| crystal | symmetry | system | theory | computed band-gap energy [eV] | measured |
|---|---|---|---|---|---|
| CaMg2Zn9 | C2/m | (100) surface, 8.5 Å film | BEEF-vdW | 0.00 | - |
| La4AuBr5 | No. 12 | (010) facet, 8.1 Å film | DFT-HSE06 | 0.00 | - |
| PoHgSe2 | C2/m | sheet, 1 layer | rVV10 | 1.51 | - |
| LaSi | - | (001)-cut slab, about 12 Å thick | DFT-r2SCAN | 0.00 | - |
| Ti3Pd7 | No. 12 | (100) facet, 20.6 Å film | BEEF-vdW | 0.00 | - |
| HgZn3S3Te | No. 156 | - | DFT-HSE06 | 0.72 | - |
| Sr2ScO3Cl | No. 129 | (100) facet, 10.2 Å film | DFT-r2SCAN | 3.25 | - |
| IrCuZnGa | - | (100)-cut slab, about 10 Å thick, with Li for the outermost Cu | DFT (LDA) | 0.00 | - |
| ZnBr2 | No. 122 | (110) facet, 6.1 Å film | DFT-HSE06 | 4.65 | - |
| Ta2Ru5As | No. 55 | (100) facet, 5.4 Å film | r2SCAN+D3(BJ)-ATM | 0.00 | - |
| CaCo4Sn6 | - | (001) film, about 9 Å thick (on the ordered crystal's own axes), with Pb for the outermost Sn | DFT-HSE06 | 0.00 | - |
| Hf4NbS10 | No. 12 | 2D sheet, 2 layers | r2SCAN+D3(BJ) | 0.00 | - |
| TlNiO3 | No. 62 | - | DFT-HSE06 | 0.00 | - |
| SnGe3 | I-42d | (110) surface, 10.4 Å film, hydrogen-capped | DFT (LDA) | 0.46 | - |
| Cd2SnSiP4 | I-4 | (100) surface, 14.4 Å film | HISS | 1.80 | - |
| Co3Si | No. 139 | (100) facet, 3.5 Å film | DFT-HSE06 | 0.00 | bulk Co3Si (phase not stated): band gap = 0 eV (metallic, no gap) |
| TaVFe | No. 125 | - | HSE12 | 0.00 | - |
| CuZnAs | No. 216 | - | DFT-HSE06 | 0.00 | - |
| HfZrCTe | No. 164 | (11-20) facet, 5.2 Å film | DFT-r2SCAN | 0.00 | - |
| Nb10Mo | C2/m | - | DFT-HSE06 | 0.00 | - |
| Ti4SbN2S | No. 187 | (11-20) facet, 6.4 Å film | DFT-HSE06 | 0.00 | - |
| CuAl2-type Ta2Ni | - | (100) facet, 12.3 Å film | DFT-r2SCAN | 0.00 | bulk Ta2Ni (C16, I4/mcm): band gap = 0 eV (a metal, no gap) |
| CaTl3 | No. 221 | - | DFT (LDA) | 0.00 | band gap = 0 eV (a metal, no gap) |
| Sc2ZnN | Cmcm | - | HISS | 0.00 | - |
| NbRu3Co2Al4 | No. 99 | - | DFT-HSE06 | 0.00 | - |
| D022 TaNi3 | No. 139 | - | vdW-DF2 | 0.00 | - |
| Bi2In2Sb2Te9 | C2/m | sheet, 1 layer | HSE12s | 0.67 | - |
| TaWAu | - | (100)-cut slab, about 8 Å thick | DFT-r2SCAN | 0.00 | - |
| Y5RhAu4 | No. 123 | - | DFT-HSE06 | 0.00 | - |
| Hf2AgZn2 | No. 127 | - | MS1 | 0.00 | - |
| SrMgZnGa2 | No. 119 | (100) facet, 4.4 Å film | DFT-PBEsol | 0.00 | - |
| CsScCdCl6 | P312 | - | DFT-PBEsol | 3.63 | - |